Relaxed structures from a DFT study of these cases:
- a 2-atom Ni cluster on α-cristobalite SiO2(101) with 2.4 OSiMe3 and 2.4 OH per nm²
- a single Ni adatom on α-cristobalite SiO2(101) with 2.4 OSiMe3 and 2.4 OH per nm²
- a 3-atom Ni cluster on α-cristobalite SiO2(101) with 2.4 OSiMe3 and 2.4 OH per nm²
- a 4-atom Ni cluster on α-cristobalite SiO2(101) with 2.4 OSiMe3 and 2.4 OH per nm²
- a 5-atom Ni cluster on α-cristobalite SiO2(101) with 2.4 OSiMe3 and 2.4 OH per nm²
- a 6-atom Ni cluster on α-cristobalite SiO2(101) with 2.4 OSiMe3 and 2.4 OH per nm²

They can include metastable forms and reference structures, such as a clean host or a free molecule. Learned potentials proposed many of the starting structures, and made any amorphous part.

A slab (C12H48Ni5O64Si36, net moment 2 μB), relaxed in r2SCAN+rVV10 with the first 40 atoms held:
165
Lattice="12.8567 0 0 -2.0524 12.6918 0 0 0 30.6" pbc="T T F"
H 7.08 2.814 2
H 3.353 5.987 2
H -0.375 9.16 2
H 8.755 12.333 2
H 1.73 0.184 2.474
H 10.859 3.357 2.474
H 7.132 6.53 2.474
H 3.405 9.703 2.474
O 5.86 1.102 3.332
O 2.133 4.275 3.332
O 11.262 7.448 3.332
O 7.535 10.621 3.332
Si 6.589 2.542 3.355
Si 2.862 5.715 3.355
Si -0.866 8.888 3.355
Si 8.264 12.061 3.355
Si 2.254 0.294 3.843
O 9.266 0.518 3.774
Si 11.383 3.467 3.843
O 5.539 3.691 3.774
Si 7.656 6.64 3.843
O 1.812 6.864 3.774
Si 3.929 9.813 3.843
O 10.942 10.037 3.774
O 0 2.816 3.898
O 9.129 5.989 3.898
O 5.402 9.162 3.898
O 1.675 12.335 3.898
Si 5.232 0.017 4.345
O 2.383 1.84 4.29
Si 1.505 3.19 4.345
O 11.512 5.013 4.29
Si 10.634 6.363 4.345
O 7.785 8.186 4.29
Si 6.907 9.536 4.345
O 4.058 11.358 4.29
O 7.806 2.577 4.414
O 4.078 5.75 4.414
O 0.351 8.923 4.414
O 9.48 12.096 4.414
Si 9.104 1.723 4.832
Si 5.374 4.886 4.849
Si 1.653 8.068 4.83
O 10.411 2.672 4.866
O 6.679 5.842 4.866
O 2.953 9.024 4.868
Si 10.779 11.237 4.854
O -0.771 12.188 4.865
O 5.305 0.644 5.83
O 10.639 6.985 5.85
O 6.904 10.173 5.834
O 1.542 3.801 5.852
O 8.882 1.116 6.301
O 5.167 4.252 6.319
O 1.457 7.446 6.298
O 10.601 10.651 6.349
O 0.453 1.89 7.244
O 9.515 5.098 7.239
O 5.881 8.223 7.222
O 2.049 11.447 7.169
Si 4.817 0.21 7.299
Si 1.106 3.366 7.35
Si 6.473 9.723 7.328
Si 10.219 6.554 7.356
O 11.077 0.556 7.677
Si 9.583 1.159 7.747
O 7.344 3.67 7.735
O 3.66 6.893 7.716
Si 2.164 7.481 7.744
O 3.72 1.26 7.827
Si 5.853 4.288 7.783
Si -1.646 10.709 7.847
O -0.139 10.106 7.855
O 5.361 10.732 7.937
O -0.001 4.367 7.966
O 9.165 7.591 8.018
Si 1.399 10.398 8.2
O 6.043 0.203 8.34
Si 12.538 0.91 8.275
O 9.691 2.675 8.312
Si 8.831 4.044 8.261
O 5.981 5.815 8.293
O 11.512 6.532 8.319
Si 5.154 7.208 8.256
O 2.236 9.024 8.256
O 7.755 9.796 8.292
O 2.362 3.4 8.37
O -1.536 12.224 8.403
O 8.68 0.254 8.714
O 1.276 6.577 8.712
O 4.951 3.418 8.805
O 10.29 9.84 8.834
Si 3.616 2.504 8.859
Si -0.076 5.707 8.884
Si 8.958 8.926 8.922
Si 5.281 12.062 8.857
O 5.208 7.872 9.719
O 1.639 10.951 9.738
O 12.46 1.554 9.761
O 8.85 4.629 9.771
H 12.108 2.445 9.857
H 8.439 5.483 9.933
H 11.524 8.135 10.131
H 1.296 11.792 10.062
O 3.402 1.908 10.328
H 4.414 7.925 10.319
O -0.165 5.353 10.447
O 8.568 8.564 10.433
O 5.135 11.766 10.433
H 8.209 2.167 10.62
H 2.42 4.595 10.798
Ni 2.322 9.457 10.922
H 6.502 1.96 11.01
H 10.208 0.273 11.068
C 11.511 8.221 11.222
H 5.961 9.505 11.318
C 7.519 1.778 11.369
H 7.104 6.011 11.541
H 11.077 9.191 11.485
H 7.849 11.299 11.538
H 3.418 5.774 11.628
H 10.888 7.415 11.619
C 2.415 5.232 11.685
Si 0.65 6.091 11.745
Ni 2.612 7.316 11.703
Ni 0.457 8.261 11.691
Si 5.777 12.662 11.696
C 7.615 12.338 11.78
H 1.003 2.962 11.85
Si 3.151 1.7 11.952
Si 8.04 8.265 11.961
H 0.584 11.939 12.023
H 2.342 12.203 12.002
H 0.74 1.243 12.07
H 8.803 5.887 12.058
C 7.868 6.431 12.204
Ni 4.204 9.019 12.164
C 6.335 9.04 12.25
H 7.661 2.375 12.274
C 1.378 2.078 12.364
H 4.671 3.636 12.355
C 1.389 12.596 12.368
H 2.524 4.622 12.581
H 5.711 8.153 12.565
H 8.013 12.547 12.776
C 4.387 2.733 12.898
H 6.393 9.782 13.047
H 5.298 2.166 13.088
Ni 2.15 9.031 13.109
H 9.356 10.056 13.067
H 4.363 11.162 13.095
H -0.28 4.306 13.218
H 7.535 6.236 13.228
C -0.204 5.395 13.259
H 11.645 5.805 13.346
C 9.115 9.013 13.284
C 4.904 12.108 13.256
H 1.26 2.235 13.439
H 10.051 8.478 13.441
H 1.412 12.491 13.458
H 6.219 0.15 13.588
H 3.981 3.038 13.866
H 5.607 11.954 14.078
H 0.349 5.672 14.159
H 8.55 8.995 14.221

A slab (C12H48Ni5O64Si36, net moment 2 μB), relaxed in r2SCAN+rVV10 with the first 40 atoms held:
165
Lattice="12.8567 0 0 -2.0524 12.6918 0 0 0 30.6" pbc="T T F"
H 7.08 2.814 2
H 3.353 5.987 2
H -0.375 9.16 2
H 8.755 12.333 2
H 1.73 0.184 2.474
H 10.859 3.357 2.474
H 7.132 6.53 2.474
H 3.405 9.703 2.474
O 5.86 1.102 3.332
O 2.133 4.275 3.332
O 11.262 7.448 3.332
O 7.535 10.621 3.332
Si 6.589 2.542 3.355
Si 2.862 5.715 3.355
Si -0.866 8.888 3.355
Si 8.264 12.061 3.355
Si 2.254 0.294 3.843
O 9.266 0.518 3.774
Si 11.383 3.467 3.843
O 5.539 3.691 3.774
Si 7.656 6.64 3.843
O 1.812 6.864 3.774
Si 3.929 9.813 3.843
O 10.942 10.037 3.774
O 0 2.816 3.898
O 9.129 5.989 3.898
O 5.402 9.162 3.898
O 1.675 12.335 3.898
Si 5.232 0.017 4.345
O 2.383 1.84 4.29
Si 1.505 3.19 4.345
O 11.512 5.013 4.29
Si 10.634 6.363 4.345
O 7.785 8.186 4.29
Si 6.907 9.536 4.345
O 4.058 11.358 4.29
O 7.806 2.577 4.414
O 4.078 5.75 4.414
O 0.351 8.923 4.414
O 9.48 12.096 4.414
Si 9.1 1.719 4.83
Si 1.65 8.071 4.835
O 10.412 2.662 4.864
Si 5.385 4.886 4.854
O 6.671 5.862 4.866
O 2.958 9.018 4.867
Si 10.779 11.236 4.851
O -0.775 12.195 4.866
O 5.271 0.66 5.829
O 10.671 7.093 5.777
O 1.465 3.789 5.858
O 6.924 10.116 5.87
O 8.852 1.076 6.284
O 5.281 4.245 6.336
O 1.458 7.477 6.321
O 10.597 10.64 6.34
O 9.563 5.116 6.97
Si 10.18 6.592 7.23
O 2.139 11.464 7.25
Si 4.835 0.255 7.329
O 0.446 1.933 7.428
Si 1.089 3.412 7.388
O 5.782 8.339 7.422
Si 6.52 9.781 7.4
O 11.081 0.505 7.587
Si 9.62 1.188 7.694
Si 5.945 4.301 7.818
O 3.608 6.921 7.778
Si 2.129 7.562 7.781
O 9.08 7.611 7.819
O -0.084 10.127 7.784
Si -1.607 10.671 7.818
O 3.72 1.276 7.896
O 7.473 3.797 7.888
O 0.012 4.444 8.033
O 5.475 10.868 7.98
O 9.844 2.724 8.114
Si 9.046 4.137 8.176
O 11.483 6.668 8.182
O 6.113 0.33 8.313
Si 12.485 0.852 8.317
O 2.424 3.52 8.289
O 5.94 5.844 8.311
Si 5.095 7.203 8.32
O 2.255 9.076 8.33
Si 1.415 10.459 8.291
O 7.784 9.779 8.4
O -1.549 12.185 8.401
O 8.723 0.419 8.789
O 5.015 3.394 8.781
Si -0.16 5.846 8.813
O 1.206 6.698 8.774
O 10.375 9.73 8.788
Si 3.614 2.582 8.855
Si 9.023 8.84 8.875
Si 5.335 12.205 8.879
O 9.483 4.923 9.494
O 12.26 1.342 9.845
O 1.471 11.055 9.798
O 5.112 7.565 9.932
H 11.67 2.081 10.047
H 0.882 11.782 10.023
H 4.819 8.422 10.26
H -0.022 8.761 10.291
O 3.28 2.128 10.353
O -0.459 5.663 10.416
O 8.844 8.288 10.364
O 5.126 11.856 10.439
H 6.229 2.01 10.532
H 7.982 3.035 10.683
H 0.665 3.391 10.69
H 6.424 9.674 10.943
Ni 10.763 4.56 10.969
Ni 8.43 5.386 11.019
H -0.831 12.568 10.965
Ni 6.134 5.999 11.098
H 11.28 8.437 11.055
H 2.413 5.844 11.193
H 2.367 7.602 11.249
C -0.498 8.412 11.208
H 9.28 1.278 11.256
Ni 6.751 3.718 11.321
H 5.002 1.256 11.531
C 6.046 1.549 11.522
H 5.423 4.583 11.599
Si 0.104 6.717 11.648
Si 2.383 1.955 11.739
C 1 3.184 11.704
C 1.974 6.696 11.716
Si 7.177 0.102 11.81
C 1.79 0.19 11.843
Ni 9.084 3.175 11.796
Si 8.187 8.186 11.903
C 6.81 9.461 11.942
H -0.249 9.129 11.995
H 0.565 12.188 12.02
H 10.625 3.364 12.138
H 1.343 4.119 12.148
C 8.873 0.803 12.175
C 7.604 6.464 12.231
H 0.136 2.835 12.273
H 7.171 10.413 12.341
H 6.172 2.289 12.355
H 9.636 0.103 12.519
H 5.981 9.127 12.57
H 1.114 0.095 12.698
H 2.328 6.668 12.75
H 9.855 9.763 12.851
H 3.501 11.318 12.905
H 8.767 1.568 12.975
H 3.982 3.235 13.142
H 11.119 5.959 13.142
C 9.462 8.782 13.134
C -0.652 6.084 13.223
H 10.299 8.095 13.249
C 4.436 11.794 13.214
C 3.384 2.329 13.268
H 7.412 6.218 13.281
H -0.231 5.128 13.536
H 4.046 1.52 13.58
H 5.113 11.016 13.561
H -0.463 6.809 14.021
H 2.678 2.507 14.085
H 8.982 8.884 14.112
H 4.213 12.449 14.06

A slab (C12H48Ni5O64Si36, net moment 2 μB), relaxed in r2SCAN+rVV10 with the first 40 atoms held:
165
Lattice="12.8567 0 0 -2.0524 12.6918 0 0 0 30.6" pbc="T T F"
H 7.08 2.814 2
H 3.353 5.987 2
H -0.375 9.16 2
H 8.755 12.333 2
H 1.73 0.184 2.474
H 10.859 3.357 2.474
H 7.132 6.53 2.474
H 3.405 9.703 2.474
O 5.86 1.102 3.332
O 2.133 4.275 3.332
O 11.262 7.448 3.332
O 7.535 10.621 3.332
Si 6.589 2.542 3.355
Si 2.862 5.715 3.355
Si -0.866 8.888 3.355
Si 8.264 12.061 3.355
Si 2.254 0.294 3.843
O 9.266 0.518 3.774
Si 11.383 3.467 3.843
O 5.539 3.691 3.774
Si 7.656 6.64 3.843
O 1.812 6.864 3.774
Si 3.929 9.813 3.843
O 10.942 10.037 3.774
O 0 2.816 3.898
O 9.129 5.989 3.898
O 5.402 9.162 3.898
O 1.675 12.335 3.898
Si 5.232 0.017 4.345
O 2.383 1.84 4.29
Si 1.505 3.19 4.345
O 11.512 5.013 4.29
Si 10.634 6.363 4.345
O 7.785 8.186 4.29
Si 6.907 9.536 4.345
O 4.058 11.358 4.29
O 7.806 2.577 4.414
O 4.078 5.75 4.414
O 0.351 8.923 4.414
O 9.48 12.096 4.414
Si 9.105 1.725 4.837
Si 5.373 4.888 4.841
Si 1.648 8.06 4.835
O 10.412 2.673 4.865
O 6.678 5.842 4.866
O 2.948 9.021 4.868
Si 10.783 11.237 4.857
O -0.772 12.194 4.864
O 5.264 0.614 5.845
O 1.554 3.824 5.835
O 10.634 6.998 5.838
O 6.936 10.205 5.825
O 8.885 1.161 6.325
O 5.15 4.245 6.303
O 1.438 7.388 6.283
O 10.647 10.652 6.36
O 5.721 8.35 7.122
O 0.459 1.963 7.286
Si 1.094 3.446 7.335
O 9.497 5.149 7.272
Si 10.179 6.614 7.344
Si 6.424 9.798 7.306
Si 4.8 0.311 7.357
O 1.984 11.576 7.407
O 11.076 0.649 7.699
O 7.318 3.717 7.739
O 3.612 6.87 7.745
Si 2.126 7.493 7.737
Si 9.58 1.241 7.777
O 3.756 1.441 7.83
Si 5.845 4.373 7.755
O -0.023 4.484 7.865
O 9.113 7.672 7.936
Si -1.645 10.743 7.877
O 5.349 10.859 7.886
O -0.144 10.138 8.004
O 6.021 5.935 8.136
O 2.26 9.056 8.114
Si 5.117 7.272 8.162
Si 12.541 0.969 8.302
Si 8.787 4.114 8.296
O 11.463 6.644 8.322
O 7.654 9.788 8.344
Si 1.41 10.394 8.33
O 6.063 0.341 8.355
O 9.668 2.756 8.352
O 2.332 3.546 8.367
O -1.554 12.271 8.398
O 8.69 0.337 8.756
O 4.921 3.612 8.835
Si -0.132 5.777 8.833
O 1.204 6.686 8.77
O 10.241 9.891 8.833
Si 3.601 2.674 8.86
Si 8.919 8.958 8.907
Si 5.28 12.156 8.854
O 5.235 7.929 9.648
O 12.476 1.588 9.799
O 8.724 4.738 9.793
H 12.125 2.477 9.915
O 1.7 10.7 9.936
H 8.048 5.419 9.965
H 4.45 8.375 10.221
O 3.37 2.1 10.346
O -0.327 5.301 10.358
O 8.681 8.547 10.437
H 1.358 11.495 10.359
O 5.114 11.809 10.417
H 7.53 2.277 10.473
H -0.126 8.225 10.582
H 10.969 8.074 10.712
H 5.91 1.836 11.006
Ni 6.247 7.027 10.989
Ni 2.836 9.423 11.039
H 3.808 4.928 11.145
C -0.95 7.924 11.24
C 6.962 1.836 11.295
H 9.84 1.079 11.374
H 7.874 12.017 11.408
H 0.874 3.65 11.478
H 5.971 9.762 11.607
Si 7.579 0.121 11.695
Si -0.617 6.171 11.757
C 9.443 0.189 11.869
Si 3.116 2.682 11.885
H 5.174 3.996 11.862
H 10.164 4.858 11.925
H 6.727 5.828 11.871
Si 8.031 8.291 11.946
H 0.781 1.975 12.023
C 4.122 4.254 12.002
H 8.481 5.843 12.13
Ni 4.246 6.389 12.073
H -0.923 8.6 12.094
H 7.084 2.499 12.158
C 1.304 2.923 12.167
H 1.821 6.168 12.185
C 7.616 6.475 12.322
Ni 4.584 8.678 12.263
C 6.668 9.485 12.435
Ni 2.534 7.772 12.499
C 10.944 5.161 12.625
C 0.901 6.279 12.836
H 7.057 10.423 12.842
H 9.751 0.227 12.918
H 3.318 0.433 12.896
H 11.427 4.249 12.987
H 3.984 4.771 12.989
H 9.823 9.684 12.961
H 3.666 11.827 12.988
H 4.832 1.324 13.057
C 3.749 1.419 13.087
H 1.123 3.261 13.19
C 9.365 8.718 13.192
C 4.683 12.152 13.217
H 0.9 7.277 13.341
H 10.156 7.975 13.264
H 6.118 9.02 13.294
H 7.383 6.431 13.392
H 10.489 5.657 13.484
H 0.997 5.531 13.624
H 5.196 11.292 13.647
H 6.683 0.233 13.99
H 3.469 1.702 14.105
H 8.899 8.801 14.178

A slab (C12H48Ni5O64Si36, net moment 2 μB), relaxed in PBEsol with the first 40 atoms held:
165
Lattice="12.8567 0 0 -2.0524 12.6918 0 0 0 30.6" pbc="T T F"
H 7.08 2.814 2
H 3.353 5.987 2
H -0.375 9.16 2
H 8.755 12.333 2
H 1.73 0.184 2.474
H 10.859 3.357 2.474
H 7.132 6.53 2.474
H 3.405 9.703 2.474
O 5.86 1.102 3.332
O 2.133 4.275 3.332
O 11.262 7.448 3.332
O 7.535 10.621 3.332
Si 6.589 2.542 3.355
Si 2.862 5.715 3.355
Si -0.866 8.888 3.355
Si 8.264 12.061 3.355
Si 2.254 0.294 3.843
O 9.266 0.518 3.774
Si 11.383 3.467 3.843
O 5.539 3.691 3.774
Si 7.656 6.64 3.843
O 1.812 6.864 3.774
Si 3.929 9.813 3.843
O 10.942 10.037 3.774
O 0 2.816 3.898
O 9.129 5.989 3.898
O 5.402 9.162 3.898
O 1.675 12.335 3.898
Si 5.232 0.017 4.345
O 2.383 1.84 4.29
Si 1.505 3.19 4.345
O 11.512 5.013 4.29
Si 10.634 6.363 4.345
O 7.785 8.186 4.29
Si 6.907 9.536 4.345
O 4.058 11.358 4.29
O 7.806 2.577 4.414
O 4.078 5.75 4.414
O 0.351 8.923 4.414
O 9.48 12.096 4.414
Si 9.107 1.724 4.849
Si 1.651 8.059 4.845
O 10.418 2.674 4.882
Si 5.375 4.887 4.85
O 6.684 5.844 4.882
O 2.953 9.024 4.885
Si 10.786 11.235 4.871
O -0.767 12.196 4.881
O 1.548 3.82 5.848
O 10.637 6.997 5.85
O 6.935 10.202 5.836
O 5.264 0.596 5.864
O 8.882 1.164 6.347
O 5.146 4.241 6.318
O 1.435 7.384 6.299
O 10.657 10.655 6.387
O 5.709 8.37 7.178
O 0.495 1.962 7.348
O 9.514 5.148 7.307
Si 6.433 9.814 7.334
Si 4.829 0.328 7.401
Si 1.116 3.457 7.368
Si 10.192 6.619 7.369
O 2.001 11.597 7.502
O 11.097 0.653 7.692
O 7.335 3.703 7.731
Si 9.599 1.254 7.796
Si 5.867 4.382 7.764
O 3.623 6.842 7.753
Si 2.142 7.492 7.753
O 3.788 1.471 7.868
O -0.009 4.492 7.911
Si -1.637 10.741 7.915
O 5.367 10.888 7.922
O 9.113 7.672 7.967
O -0.129 10.134 8.049
O 6.068 5.949 8.138
O 2.301 9.062 8.121
Si 5.121 7.264 8.206
Si 8.791 4.116 8.332
O 6.103 0.38 8.395
Si 12.547 0.97 8.351
O 9.698 2.768 8.387
O 2.366 3.585 8.391
O 11.478 6.668 8.353
O 7.674 9.81 8.369
Si 1.429 10.383 8.388
O -1.547 12.267 8.459
O 8.733 0.354 8.813
O 1.221 6.709 8.815
Si 3.631 2.707 8.905
O 4.956 3.648 8.883
Si -0.119 5.795 8.88
Si 8.921 8.956 8.95
O 10.258 9.88 8.884
Si 5.313 12.18 8.909
O 5.21 7.862 9.725
O 8.693 4.718 9.841
O 12.436 1.573 9.86
H 12.095 2.479 9.949
H 7.986 5.388 10.016
O 1.714 10.618 10.02
H 4.397 8.29 10.331
O 3.403 2.148 10.401
O -0.317 5.326 10.415
O 8.657 8.548 10.485
H 1.341 11.39 10.481
O 5.146 11.814 10.474
H 7.643 2.31 10.724
H 11.015 8.12 10.783
H -0.054 8.28 10.751
Ni 6.223 6.955 11.044
H 5.97 1.864 11.136
Ni 2.783 9.329 11.089
H 4.064 4.871 11.251
H 9.913 0.783 11.371
C -0.921 7.952 11.355
C 7.013 1.821 11.484
H 0.942 3.775 11.543
H 5.883 9.671 11.679
Si 7.577 0.073 11.814
Si -0.593 6.189 11.834
H 6.688 5.76 11.929
H 0.781 2.055 11.965
Si 3.142 2.692 11.963
H 10.17 4.888 11.983
Si 7.997 8.249 11.996
H 7.845 11.811 11.981
C 9.425 0.107 12.091
H 8.479 5.781 12.126
C 1.328 2.982 12.201
H 5.272 3.892 12.207
C 4.218 4.213 12.188
Ni 4.253 6.306 12.185
H -0.94 8.6 12.245
H 1.871 6.055 12.28
C 7.612 6.422 12.342
Ni 4.54 8.611 12.292
H 7.098 2.42 12.408
Ni 2.498 7.66 12.5
C 6.564 9.351 12.53
C 10.953 5.187 12.697
H 3.152 0.395 12.888
C 0.931 6.258 12.919
H 9.76 9.698 13.012
H 6.893 10.279 13.029
H 3.594 11.714 12.972
H 9.646 0.477 13.106
H 4.76 1.139 13.064
C 3.681 1.335 13.115
H 11.421 4.264 13.08
H 3.966 4.772 13.147
H 1.115 3.254 13.247
C 9.323 8.713 13.243
H 10.139 7.98 13.304
H 6.014 8.775 13.345
C 4.604 12.044 13.269
H 7.406 6.37 13.427
H 0.978 7.277 13.424
H 10.491 5.708 13.549
H 0.97 5.52 13.734
H 5.103 11.161 13.694
H 6.558 0.1 14.073
H 3.434 1.603 14.155
H 8.853 8.781 14.238

A slab (C12H48Ni5O64Si36, net moment 2 μB), relaxed in rev-vdW-DF2 with the first 40 atoms held:
165
Lattice="12.8567 0 0 -2.0524 12.6918 0 0 0 30.6" pbc="T T F"
H 7.08 2.814 2
H 3.353 5.987 2
H -0.375 9.16 2
H 8.755 12.333 2
H 1.73 0.184 2.474
H 10.859 3.357 2.474
H 7.132 6.53 2.474
H 3.405 9.703 2.474
O 5.86 1.102 3.332
O 2.133 4.275 3.332
O 11.262 7.448 3.332
O 7.535 10.621 3.332
Si 6.589 2.542 3.355
Si 2.862 5.715 3.355
Si -0.866 8.888 3.355
Si 8.264 12.061 3.355
Si 2.254 0.294 3.843
O 9.266 0.518 3.774
Si 11.383 3.467 3.843
O 5.539 3.691 3.774
Si 7.656 6.64 3.843
O 1.812 6.864 3.774
Si 3.929 9.813 3.843
O 10.942 10.037 3.774
O 0 2.816 3.898
O 9.129 5.989 3.898
O 5.402 9.162 3.898
O 1.675 12.335 3.898
Si 5.232 0.017 4.345
O 2.383 1.84 4.29
Si 1.505 3.19 4.345
O 11.512 5.013 4.29
Si 10.634 6.363 4.345
O 7.785 8.186 4.29
Si 6.907 9.536 4.345
O 4.058 11.358 4.29
O 7.806 2.577 4.414
O 4.078 5.75 4.414
O 0.351 8.923 4.414
O 9.48 12.096 4.414
Si 9.106 1.722 4.853
O 10.42 2.674 4.891
Si 5.373 4.883 4.859
O 6.685 5.844 4.893
Si 1.648 8.057 4.853
O 2.956 9.021 4.895
Si 10.783 11.233 4.876
O -0.764 12.194 4.891
O 1.556 3.834 5.845
O 10.64 7.008 5.848
O 6.923 10.205 5.843
O 5.275 0.618 5.859
O 8.87 1.144 6.344
O 5.141 4.225 6.326
O 1.414 7.385 6.309
O 10.634 10.638 6.385
O 5.696 8.36 7.178
O 0.455 1.955 7.294
Si 1.08 3.453 7.35
O 9.468 5.156 7.276
Si 6.407 9.818 7.341
Si 4.795 0.318 7.378
Si 10.161 6.627 7.358
O 1.986 11.566 7.419
O 11.082 0.604 7.704
Si 9.591 1.235 7.795
O 3.726 1.447 7.834
O 7.316 3.672 7.776
Si 5.842 4.353 7.787
O 3.598 6.821 7.758
Si 2.114 7.478 7.77
O -0.059 4.49 7.87
O 9.079 7.694 7.934
Si -1.64 10.728 7.909
O 5.326 10.884 7.933
O -0.138 10.094 8.02
O 6.043 5.925 8.162
Si 5.1 7.248 8.2
O 2.291 9.046 8.163
Si 12.545 0.955 8.326
Si 8.792 4.106 8.323
O 6.043 0.371 8.412
O 9.716 2.763 8.36
O 2.309 3.567 8.409
O 11.431 6.661 8.37
O 7.638 9.824 8.396
Si 1.417 10.386 8.364
O -1.518 12.265 8.433
O 8.693 0.365 8.81
O 1.186 6.685 8.824
Si 3.576 2.668 8.898
O 4.908 3.61 8.888
Si -0.161 5.771 8.874
Si 8.902 8.964 8.948
O 10.241 9.892 8.891
Si 5.273 12.185 8.92
O 5.183 7.861 9.721
O 12.456 1.581 9.83
O 8.735 4.721 9.835
H 12.074 2.47 9.934
H 8.031 5.386 10.021
O 1.68 10.729 9.98
H 4.392 8.294 10.266
O 3.339 2.067 10.382
O -0.358 5.264 10.4
H 1.337 11.552 10.372
O 8.661 8.515 10.476
O 5.131 11.862 10.501
H 7.496 2.386 10.571
H -0.136 8.202 10.696
H 10.942 8.051 10.776
H 5.869 1.879 11.061
Ni 6.201 6.966 11.087
Ni 2.729 9.461 11.162
H 3.801 4.866 11.28
C -0.985 7.888 11.329
H 9.838 1.19 11.355
C 6.92 1.91 11.378
H 0.811 3.588 11.541
H 5.905 9.752 11.592
H 7.945 12.145 11.654
Si 7.59 0.208 11.779
Si -0.669 6.118 11.824
C 9.456 0.359 11.966
Si 3.062 2.605 11.95
H 10.086 4.807 11.955
H 6.724 5.798 12.008
Si 7.99 8.313 12.002
H 0.713 1.894 12.069
H 5.14 3.922 12.067
C 4.075 4.178 12.15
C 1.24 2.846 12.226
Ni 4.171 6.365 12.217
H -0.977 8.551 12.205
H 7.003 2.564 12.262
H 8.486 5.877 12.26
H 1.775 6.081 12.316
C 7.597 6.495 12.436
Ni 4.494 8.676 12.353
C 6.614 9.521 12.43
Ni 2.433 7.761 12.58
C 10.873 5.094 12.666
H 7.008 10.488 12.782
H 3.218 0.298 12.864
C 0.833 6.196 12.943
H 9.719 0.567 13.016
H 11.348 4.165 13.023
H 9.773 9.765 12.993
H 4.753 1.163 13.091
C 3.664 1.276 13.11
H 3.877 4.67 13.143
H 3.764 11.757 13.114
H 1.061 3.174 13.261
C 9.31 8.8 13.258
H 6.074 9.101 13.328
C 4.741 12.216 13.331
H 10.106 8.056 13.38
H 10.423 5.593 13.537
H 7.366 6.474 13.515
H 0.829 7.188 13.478
H 0.895 5.429 13.727
H 5.356 11.446 13.813
H 6.645 0.332 14.066
H 3.368 1.517 14.142
H 8.817 8.923 14.236
